Task: estimate the HSE result for wurtzite AlN with 2.08% Mg on the cation sublattice and 2.08% O on the anion sublattice (fully relaxed Al₄₇MgN₄₇O supercell, one special quasi-random structure) (remark: the same calculation in r2SCAN+rVV10 missed its lab check).
Answer: electromechanical coupling coefficient k_t² 7.4 %

Task: estimate the r²SCAN result for wurtzite Al0.67Sc0.33N with In on 4.17% of the cation sites (stress-free, one quasi-random Al30Sc16In2N48 cell) (remark: the same calculation in r2SCAN+rVV10 missed its lab check).
Answer: electromechanical coupling coefficient k_t² 18.8 %

Q: What does GGA-PBEsol give for wurtzite Al₀.₇₅Sc₀.₂₅N:Hf with 12.5% cation-site substitution and 4.17% of cation sites vacant for charge compensation (fully relaxed Al₂₈Sc₁₂Hf₆N₄₈ supercell, one special quasi-random structure) (remark: the same calculation in r2SCAN+rVV10 missed its lab check)?
A: The electromechanical coupling coefficient k_t² is 29.8 %.

Task: estimate the r²SCAN+rVV10 result for Sc-doped wurtzite GaN with Sc on 29.2% of cation sites (fully relaxed Ga₃₄Sc₁₄N₄₈ supercell, one special quasi-random structure) (remark: not checked against measurements).
Answer: electromechanical coupling coefficient k_t² 7.9 %

Q: What does GGA-PBEsol give for wurtzite ZnO with Ca on 25% of the cation sites ((0001) film at +1% biaxial strain, one quasi-random Zn36Ca12O48 cell) (remark: not checked against measurements)?
A: The electromechanical coupling coefficient k_t² is 21.3 %.

Task: estimate the r²SCAN result for In-doped wurtzite GaN with In on 33.3% of cation sites ((0001) film, in-plane biaxial strain +3%, a single quasi-random Ga₃₂In₁₆N₄₈ configuration) (remark: not checked against measurements).
Answer: electromechanical coupling coefficient k_t² 5.8 %

Q: What does r²SCAN+rVV10 give for wurtzite AlN co-doped with Ca (4.17% of cation sites) and V (2.08% of cation sites) (fully relaxed Al₄₅Ca₂VN₄₈ supercell, one special quasi-random structure) (remark: this method missed its lab check)?
A: The electromechanical coupling coefficient k_t² is 7.2 %.

Task: estimate the GGA-PBEsol result for B-doped wurtzite AlN with B on 8.33% of cation sites (fully relaxed Al₄₄B₄N₄₈ supercell, one special quasi-random structure) (remark: the same calculation in r2SCAN+rVV10 missed its lab check).
Answer: electromechanical coupling coefficient k_t² 6.5 %

Q: What does r²SCAN+rVV10 give for wurtzite GaN with Zn on 8.33% of the cation sites and Hf on 8.33% of the cation sites ((0001) film at -2% biaxial strain, one quasi-random Ga40Zn4Hf4N48 cell) (remark: not checked against measurements)?
A: The electromechanical coupling coefficient k_t² is 1.6 %.

Q: What does GGA-PBEsol give for wurtzite Zn₀.₆₇Mg₀.₃₃O:Al with 4.17% cation-site substitution and 2.08% of cation sites vacant for charge compensation (fully relaxed Zn₂₉Mg₁₆Al₂O₄₈ supercell, one special quasi-random structure) (remark: not checked against measurements)?
A: The electromechanical coupling coefficient k_t² is 12.3 %.

Q: What does r²SCAN+rVV10 give for Lu-doped wurtzite AlN with Lu on 41.7% of cation sites (fully relaxed Al₂₈Lu₂₀N₄₈ supercell, one special quasi-random structure) (remark: this method missed its lab check)?
A: The electromechanical coupling coefficient k_t² is 19.5 %.

Q: What does DFT-LDA give for wurtzite AlN co-doped with Zn (16.7% of cation sites) and Zr (16.7% of cation sites) ((0001) film, in-plane biaxial strain +1%, a single quasi-random Al₃₂Zn₈Zr₈N₄₈ configuration) (remark: the same calculation in r2SCAN+rVV10 missed its lab check)?
A: The electromechanical coupling coefficient k_t² is 18.4 %.

Task: estimate the r²SCAN+rVV10 result for Y-doped wurtzite Ga₀.₇₅Sc₀.₂₅N with Y on 8.33% of cation sites (fully relaxed Ga₃₂Sc₁₂Y₄N₄₈ supercell, one special quasi-random structure) (remark: not checked against measurements).
Answer: electromechanical coupling coefficient k_t² 11.9 %

Task: estimate the r²SCAN result for wurtzite ZnO:La with 8.33% cation-site substitution and 4.17% of cation sites vacant for charge compensation (fully relaxed Zn₄₂La₄O₄₈ supercell, one special quasi-random structure) (remark: not checked against measurements).
Answer: electromechanical coupling coefficient k_t² 7.3 %

Q: What does DFT-LDA give for Gd-doped wurtzite GaN with Gd on 16.7% of cation sites ((0001) film, in-plane biaxial strain -3%, a single quasi-random Ga₄₀Gd₈N₄₈ configuration) (remark: not checked against measurements)?
A: The electromechanical coupling coefficient k_t² is 0.9 %.

Q: What does r²SCAN give for wurtzite GaN co-doped with Zn (8.33% of cation sites) and Ti (8.33% of cation sites) ((0001) film, in-plane biaxial strain 0%, a single quasi-random Ga₄₀Zn₄Ti₄N₄₈ configuration) (remark: not checked against measurements)?
A: The electromechanical coupling coefficient k_t² is 1.7 %.

Q: What does HSE give for wurtzite Al₀.₆₇Sc₀.₃₃N with 2.08% Mg on the cation sublattice and 2.08% O on the anion sublattice (fully relaxed Al₃₁Sc₁₆MgN₄₇O supercell, one special quasi-random structure) (remark: the same calculation in r2SCAN+rVV10 missed its lab check)?
A: The electromechanical coupling coefficient k_t² is 23.8 %.

Task: estimate the HSE result for wurtzite AlN with Ca on 16.7% of the cation sites and V on 8.33% of the cation sites (stress-free, one quasi-random Al36Ca8V4N48 cell) (remark: the same calculation in r2SCAN+rVV10 missed its lab check).
Answer: electromechanical coupling coefficient k_t² 6.7 %

Q: What does DFT-LDA give for wurtzite AlN with La on 16.7% of the cation sites ((0001) film at -3% biaxial strain, one quasi-random Al40La8N48 cell) (remark: the same calculation in r2SCAN+rVV10 missed its lab check)?
A: The electromechanical coupling coefficient k_t² is 2.2 %.

Q: What does DFT-LDA give for Mg-doped wurtzite ZnO with Mg on 50% of cation sites ((0001) film, in-plane biaxial strain +3%, a single quasi-random Zn₂₄Mg₂₄O₄₈ configuration) (remark: not checked against measurements)?
A: The electromechanical coupling coefficient k_t² is 48.3 %.

Task: estimate the HSE result for wurtzite AlN co-doped with Zn (16.7% of cation sites) and Zr (16.7% of cation sites) (fully relaxed Al₃₂Zn₈Zr₈N₄₈ supercell, one special quasi-random structure) (remark: the same calculation in r2SCAN+rVV10 missed its lab check).
Answer: electromechanical coupling coefficient k_t² 12.3 %

Task: estimate the HSE result for w-Zn₀.₆₇Mg₀.₃₃O with Na at 4.17% of the metal sites and charge-balancing vacancies at 2.08% of the O sites (fully relaxed Zn₃₀Mg₁₆Na₂O₄₇ supercell, one special quasi-random structure) (remark: not checked against measurements).
Answer: electromechanical coupling coefficient k_t² 13.3 %

Task: estimate the r²SCAN result for w-AlN:La with La at 25% of cation sites, located in every other (0001) cation plane (fully relaxed Al₃₆La₁₂N₄₈ supercell) (remark: the same calculation in r2SCAN+rVV10 missed its lab check).
Answer: electromechanical coupling coefficient k_t² 1.1 %

Task: estimate the r²SCAN result for wurtzite AlN co-doped with Mg (8.33% of cation sites) and Hf (8.33% of cation sites) ((0001) film, in-plane biaxial strain -2%, a single quasi-random Al₄₀Mg₄Hf₄N₄₈ configuration) (remark: the same calculation in r2SCAN+rVV10 missed its lab check).
Answer: electromechanical coupling coefficient k_t² 5.9 %

Task: estimate the GGA-PBEsol result for wurtzite Al0.67Sc0.33N with Ti on 4.17% of the cation sites and C on 4.17% of the anion sites (stress-free, one quasi-random Al30Sc16Ti2C2N46 cell) (remark: the same calculation in r2SCAN+rVV10 missed its lab check).
Answer: electromechanical coupling coefficient k_t² 26.6 %

Q: What does GGA-PBEsol give for wurtzite Al₀.₇₅Sc₀.₂₅N:Zr with 6.25% cation-site substitution and 2.08% of cation sites vacant for charge compensation ((0001) film, in-plane biaxial strain -3%, a single quasi-random Al₃₂Sc₁₂Zr₃N₄₈ configuration) (remark: the same calculation in r2SCAN+rVV10 missed its lab check)?
A: The electromechanical coupling coefficient k_t² is 11.4 %.

Q: What does HSE give for wurtzite BeO (stress-free) (remark: not checked against measurements)?
A: The electromechanical coupling coefficient k_t² is 0.2 %.

Q: What does r²SCAN+rVV10 give for Dy-doped wurtzite GaN with Dy on 8.33% of cation sites (fully relaxed Ga₄₄Dy₄N₄₈ supercell, one special quasi-random structure) (remark: not checked against measurements)?
A: The electromechanical coupling coefficient k_t² is 3.2 %.

Q: What does r²SCAN+rVV10 give for wurtzite AlN with Ca on 12.5% of the cation sites and Si on 12.5% of the cation sites (stress-free, one quasi-random Al36Ca6Si6N48 cell) (remark: this method missed its lab check)?
A: The electromechanical coupling coefficient k_t² is 6.7 %.

Q: What does GGA-PBEsol give for B-doped wurtzite Al₀.₆₇Sc₀.₃₃N with B on 16.7% of cation sites ((0001) film, in-plane biaxial strain -2%, a single quasi-random Al₂₄Sc₁₆B₈N₄₈ configuration) (remark: the same calculation in r2SCAN+rVV10 missed its lab check)?
A: The electromechanical coupling coefficient k_t² is 10.0 %.

Task: estimate the r²SCAN result for wurtzite GaN with Fe on 8.33% of the cation sites (stress-free, one quasi-random Ga44Fe4N48 cell) (remark: not checked against measurements).
Answer: electromechanical coupling coefficient k_t² 1.3 %

Task: estimate the r²SCAN result for wurtzite AlN co-doped with Be (16.7% of cation sites) and Si (16.7% of cation sites) (fully relaxed Al₃₂Be₈Si₈N₄₈ supercell, one special quasi-random structure) (remark: the same calculation in r2SCAN+rVV10 missed its lab check).
Answer: electromechanical coupling coefficient k_t² 4.1 %